Relaxed structures from a DFT study of La on Hf's site next to N on O's site in HfO2 (Pca21); at a 3-fold site of O

They can include metastable forms, forms that only their symmetry keeps from distorting, and reference structures, such as a clean host or a free molecule. Many lattices were held, and may come from another functional. Learned potentials proposed many of the starting structures, and made any amorphous part.

A supercell with the defect (31 Hf, 1 La, 1 N and 63 O atoms, charge +1, net moment 1 μB), relaxed in r2SCAN:
96
Lattice="10.4922 0 0 0 5.0301 10.1176 5.2461 -10.0602 0" pbc="T T T"
Hf 5.409 -8.895 0.015
Hf 8.032 -6.178 0.007
Hf 5.416 -3.843 0.004
Hf 2.787 -1.172 0.001
Hf 8.023 -1.176 0.023
O 11.937 -5.199 1.192
O 9.254 -4.784 1.24
O 6.626 -0.2 1.239
O 4.015 0.196 1.238
O 6.644 -5.237 1.303
O 4.038 -4.839 1.273
O 1.378 -0.226 1.262
O 9.269 0.17 1.271
O 5.94 -7.907 1.824
O 8.616 -7.203 1.802
O 13.838 -7.207 1.788
O 11.193 -2.889 1.799
O 3.317 -2.178 1.801
O 8.541 -2.169 1.842
O 11.184 -7.941 1.86
O 5.931 -2.895 1.874
Hf 10.425 -6.145 2.293
Hf 5.087 -6.197 2.532
Hf 12.96 -3.859 2.526
Hf 7.622 -3.833 2.55
Hf 5.062 -1.15 2.536
Hf 10.304 -1.216 2.53
Hf 2.435 1.147 2.453
Hf 7.719 1.138 2.523
O 11.714 -5.234 3.742
O 6.534 -0.268 3.739
O 3.732 0.092 3.7
O 9.201 -5.012 3.78
O 3.86 -4.823 3.794
O 1.174 -0.253 3.788
O 9.099 0.176 3.802
O 6.469 -5.242 3.861
N 9.366 -6.337 4.18
O 12.521 -7.815 4.254
O 9.737 -2.254 4.324
O 1.996 2.037 4.305
O 15.111 -7.177 4.351
O 7.174 -2.905 4.378
O 12.402 -2.903 4.367
O 4.527 -2.144 4.357
Hf 13.331 -6.18 5.049
Hf 10.637 1.115 5.008
La 5.253 1.414 5.038
Hf 10.68 -3.866 5.107
Hf 5.383 -3.812 5.069
Hf 2.754 -1.189 5.058
Hf 7.986 -1.145 5.065
Hf 7.588 -6.41 5.425
O 11.865 -5.247 6.306
O 9.139 -4.846 6.313
O 14.473 -4.804 6.337
O 11.82 -0.186 6.319
O 9.275 0.219 6.32
O 6.495 -5.098 6.444
O 6.651 -0.167 6.361
O 3.897 0.104 6.373
O 0.91 2.378 6.667
O 3.476 2.728 6.847
O 11.158 -2.895 6.899
O 5.949 -2.795 6.865
O 3.296 -2.19 6.894
O 8.559 -2.123 6.912
O 8.638 2.848 6.859
O 6.035 2.257 7.11
Hf 15.508 -6.152 7.624
Hf 10.309 -6.133 7.632
Hf 12.936 -3.859 7.597
Hf 7.683 -3.792 7.621
Hf 10.299 -1.164 7.595
Hf 5.076 -1.144 7.582
Hf 2.446 1.085 7.604
Hf 7.697 1.178 7.616
O 11.723 -0.189 8.828
O 9.113 0.2 8.85
O 6.467 -5.212 8.883
O 11.723 -5.223 8.857
O 9.088 -4.806 8.856
O 14.329 -4.826 8.866
O 6.472 -0.198 8.882
O 3.865 0.222 8.876
O 1.905 2.187 9.34
O 12.414 -2.869 9.426
O 4.568 -2.166 9.39
O 9.788 2.873 9.391
O 7.178 -2.863 9.45
O 9.815 -2.128 9.454
O 7.211 2.121 9.518
O 4.553 2.904 9.45
Hf 10.659 -3.865 10.115
Hf 13.346 -1.199 10.107
Hf 10.671 1.201 10.086

A supercell with the defect (31 Hf, 1 La, 1 N and 63 O atoms, charge +1, net moment 1 μB), relaxed in HSE06:
96
Lattice="10.4922 0 0 0 5.0301 10.1176 5.2461 -10.0602 0" pbc="T T T"
Hf 5.41 -8.894 0.023
Hf 10.657 -8.892 0.003
Hf 8.033 -6.184 0.016
Hf 13.345 -6.238 0.001
Hf 5.413 -3.842 0.011
Hf 2.786 -1.178 0.009
Hf 8.022 -1.179 0.03
O 11.944 -5.194 1.199
O 9.271 -4.797 1.243
O 6.637 -0.19 1.242
O 4.026 0.186 1.244
O 6.656 -5.226 1.309
O 4.048 -4.849 1.28
O 1.391 -0.212 1.265
O 9.28 0.159 1.276
O 5.953 -7.893 1.809
O 11.198 -7.928 1.836
O 8.629 -7.215 1.788
O 13.851 -7.221 1.777
O 11.203 -2.876 1.784
O 3.327 -2.187 1.792
O 8.55 -2.18 1.829
O 5.94 -2.884 1.863
Hf 10.434 -6.145 2.301
Hf 5.089 -6.2 2.54
Hf 12.958 -3.854 2.534
Hf 5.06 -1.151 2.544
Hf 10.305 -1.22 2.538
Hf 7.718 1.142 2.529
Hf 2.437 1.153 2.459
Hf 7.615 -3.823 2.554
O 11.701 -5.212 3.745
O 6.527 -0.257 3.743
O 3.727 0.093 3.709
O 9.193 -5.037 3.785
O 3.846 -4.833 3.799
O 1.164 -0.242 3.792
O 9.089 0.17 3.809
O 6.454 -5.23 3.866
O 12.499 -7.792 4.234
N 9.361 -6.34 4.179
O 15.098 -7.189 4.338
O 9.727 -2.265 4.31
O 4.518 -2.153 4.345
O 1.978 2.052 4.294
O 7.161 -2.894 4.366
O 12.392 -2.886 4.353
Hf 10.636 1.117 5.015
Hf 13.33 -6.186 5.056
Hf 10.683 -3.857 5.116
Hf 5.38 -3.809 5.078
Hf 2.755 -1.19 5.066
Hf 7.986 -1.148 5.072
La 5.262 1.398 5.055
Hf 7.589 -6.416 5.432
O 11.877 -5.231 6.309
O 9.154 -4.854 6.321
O 14.484 -4.815 6.341
O 11.832 -0.174 6.323
O 9.284 0.209 6.325
O 6.507 -5.095 6.448
O 6.663 -0.159 6.369
O 3.906 0.091 6.387
O 0.917 2.387 6.659
O 3.483 2.713 6.831
O 8.649 2.838 6.848
O 11.171 -2.878 6.885
O 5.959 -2.787 6.853
O 3.308 -2.207 6.877
O 8.568 -2.136 6.896
O 6.05 2.273 7.092
Hf 15.511 -6.153 7.629
Hf 10.309 -6.139 7.638
Hf 12.937 -3.855 7.603
Hf 7.687 -3.791 7.627
Hf 5.077 -1.154 7.594
Hf 10.297 -1.165 7.601
Hf 2.451 1.084 7.613
Hf 7.696 1.185 7.626
O 11.708 -0.175 8.83
O 6.454 -5.203 8.889
O 11.709 -5.213 8.859
O 9.074 -4.82 8.862
O 14.317 -4.84 8.869
O 6.458 -0.187 8.888
O 3.852 0.207 8.886
O 9.099 0.187 8.855
O 1.897 2.195 9.331
O 7.167 -2.851 9.434
O 12.405 -2.859 9.411
O 4.556 -2.18 9.38
O 9.802 -2.143 9.433
O 4.542 2.89 9.435
O 9.778 2.86 9.378
O 7.199 2.133 9.509
Hf 10.669 1.205 10.091

A supercell with the defect (31 Hf, 1 La, 1 N and 63 O atoms, charge +1, net moment 1 μB), relaxed in PBEsol:
96
Lattice="10.4922 0 0 0 5.0301 10.1176 5.2461 -10.0602 0" pbc="T T T"
Hf 5.411 -8.896 0.013
Hf 8.034 -6.176 0.006
Hf 5.416 -3.844 0.002
Hf 8.025 -1.176 0.021
O 11.938 -5.199 1.199
O 6.625 -0.203 1.245
O 4.015 0.197 1.242
O 6.643 -5.239 1.306
O 4.037 -4.837 1.278
O 9.251 -4.784 1.251
O 1.377 -0.228 1.266
O 9.269 0.171 1.275
O 5.941 -7.907 1.821
O 11.187 -7.944 1.848
O 8.619 -7.206 1.798
O 13.839 -7.208 1.785
O 11.194 -2.889 1.797
O 3.319 -2.176 1.798
O 8.542 -2.168 1.838
O 5.931 -2.895 1.869
Hf 10.424 -6.151 2.298
Hf 5.086 -6.197 2.532
Hf 12.959 -3.858 2.525
Hf 7.617 -3.832 2.547
Hf 10.302 -1.216 2.528
Hf 5.06 -1.146 2.535
Hf 2.434 1.145 2.451
Hf 7.716 1.137 2.52
O 11.712 -5.23 3.75
O 6.529 -0.261 3.747
O 3.736 0.099 3.707
O 9.198 -5.031 3.792
O 3.857 -4.822 3.799
O 1.175 -0.254 3.793
O 9.097 0.176 3.808
O 6.466 -5.239 3.863
O 12.51 -7.81 4.244
N 9.367 -6.352 4.184
O 15.106 -7.177 4.349
O 9.732 -2.257 4.319
O 1.989 2.037 4.3
O 7.171 -2.902 4.372
O 12.401 -2.901 4.365
O 4.525 -2.143 4.352
Hf 13.329 -6.181 5.048
Hf 10.638 1.116 5.007
La 5.259 1.412 5.043
Hf 10.684 -3.865 5.106
Hf 5.384 -3.815 5.065
Hf 2.757 -1.186 5.056
Hf 7.985 -1.143 5.064
Hf 7.592 -6.416 5.427
O 11.87 -5.243 6.314
O 9.139 -4.846 6.317
O 14.476 -4.803 6.342
O 11.819 -0.185 6.324
O 9.274 0.221 6.326
O 6.496 -5.096 6.447
O 6.648 -0.161 6.363
O 3.899 0.108 6.376
O 0.916 2.38 6.661
O 11.159 -2.895 6.897
O 5.952 -2.793 6.858
O 3.299 -2.188 6.889
O 8.558 -2.12 6.908
O 3.48 2.724 6.851
O 8.642 2.847 6.854
O 6.042 2.263 7.098
Hf 15.508 -6.152 7.621
Hf 10.308 -6.129 7.627
Hf 12.937 -3.858 7.595
Hf 7.682 -3.792 7.619
Hf 10.298 -1.163 7.594
Hf 5.075 -1.143 7.58
Hf 2.444 1.084 7.604
Hf 7.696 1.178 7.616
O 11.723 -0.191 8.835
O 6.469 -5.213 8.887
O 11.725 -5.225 8.863
O 9.089 -4.805 8.86
O 14.33 -4.826 8.87
O 6.472 -0.199 8.884
O 3.865 0.222 8.881
O 9.115 0.201 8.857
O 1.902 2.186 9.338
O 7.177 -2.864 9.449
O 12.414 -2.871 9.421
O 4.567 -2.166 9.386
O 9.812 -2.128 9.449
O 4.553 2.904 9.444
O 9.787 2.872 9.388
O 7.21 2.12 9.514
Hf 10.661 -3.866 10.112
Hf 13.347 -1.2 10.106
Hf 10.672 1.198 10.089
Hf 2.789 3.858 10.116

A supercell with the defect (31 Hf, 1 La, 1 N and 63 O atoms, charge +1, net moment 1 μB), relaxed in RPBE:
96
Lattice="10.4922 0 0 0 5.0301 10.1176 5.2461 -10.0602 0" pbc="T T T"
Hf 5.411 -8.896 0.004
Hf 8.024 -1.174 0.014
O 11.928 -5.209 1.185
O 9.232 -4.767 1.244
O 6.612 -0.216 1.236
O 4 0.209 1.229
O 6.629 -5.253 1.291
O 4.024 -4.823 1.262
O 1.362 -0.244 1.255
O 9.255 0.185 1.263
O 5.919 -7.928 1.845
O 8.597 -7.19 1.815
O 13.816 -7.186 1.808
O 11.176 -2.911 1.822
O 3.3 -2.161 1.819
O 11.161 -7.969 1.893
O 5.914 -2.914 1.888
O 8.526 -2.152 1.86
Hf 10.418 -6.155 2.284
Hf 2.434 1.142 2.443
Hf 5.084 -6.195 2.521
Hf 12.96 -3.862 2.518
Hf 7.621 -3.841 2.539
Hf 10.302 -1.214 2.52
Hf 5.063 -1.145 2.526
Hf 7.717 1.137 2.516
O 11.728 -5.259 3.74
O 6.538 -0.272 3.738
O 3.752 0.109 3.695
O 6.487 -5.254 3.848
O 9.211 -5.014 3.782
O 3.875 -4.809 3.785
O 1.191 -0.268 3.781
O 9.11 0.185 3.794
N 9.381 -6.347 4.184
O 12.539 -7.846 4.286
O 9.751 -2.238 4.344
O 2.018 2.015 4.32
O 15.129 -7.157 4.37
O 7.195 -2.921 4.392
O 12.42 -2.925 4.393
O 4.542 -2.126 4.374
Hf 13.329 -6.177 5.038
Hf 2.759 -1.182 5.046
Hf 10.64 1.115 4.998
La 5.253 1.431 5.017
Hf 10.682 -3.869 5.101
Hf 5.386 -3.815 5.054
Hf 7.985 -1.14 5.056
Hf 7.594 -6.409 5.414
O 11.854 -5.267 6.304
O 9.122 -4.833 6.3
O 14.461 -4.786 6.329
O 6.632 -0.168 6.341
O 11.806 -0.204 6.313
O 9.264 0.236 6.314
O 6.482 -5.104 6.434
O 3.894 0.13 6.35
O 0.895 2.359 6.682
O 11.135 -2.921 6.925
O 5.934 -2.806 6.878
O 3.276 -2.159 6.921
O 8.54 -2.098 6.936
O 3.462 2.748 6.873
O 8.619 2.865 6.875
O 6.008 2.233 7.119
Hf 15.505 -6.154 7.616
Hf 10.31 -6.126 7.621
Hf 12.937 -3.858 7.589
Hf 7.68 -3.793 7.611
Hf 10.301 -1.162 7.588
Hf 5.076 -1.131 7.563
Hf 2.441 1.084 7.592
Hf 7.693 1.173 7.6
O 9.105 -4.786 8.847
O 11.74 -0.207 8.826
O 9.131 0.218 8.843
O 6.485 -5.226 8.872
O 11.742 -5.238 8.853
O 14.343 -4.809 8.86
O 6.487 -0.213 8.868
O 3.881 0.241 8.863
O 12.43 -2.889 9.449
O 4.588 -2.145 9.406
O 1.916 2.17 9.356
O 9.804 2.892 9.411
O 7.197 -2.883 9.473
O 9.838 -2.103 9.485
O 7.229 2.103 9.529
O 4.57 2.926 9.471
Hf 10.661 -3.868 10.107
Hf 13.349 -1.193 10.092
Hf 8.033 -1.143 10.113
Hf 5.419 1.187 10.108
Hf 10.671 1.196 10.084
Hf 2.788 3.861 10.108
